Formula & Space group & Method & Result \\
\hline
Co2ZrSi2 & I4/mmm, #139 & r2SCAN & quadrupole coupling size (Co) 8.39 MHz; highest NQR line (Co) 1.80 MHz; field gradient Vzz (Si) 1.29 ×10²¹ V/m²; field gradient's asymmetry (Si) 0.00 \\
Pt6Ba2AsP & R-3m, #166 & r2SCAN & quadrupole coupling size (As) 10.1 MHz; highest NQR line (As) 5.07 MHz; field gradient Vzz (P) 0.12 ×10²¹ V/m²; field gradient's asymmetry (P) 0.00 \\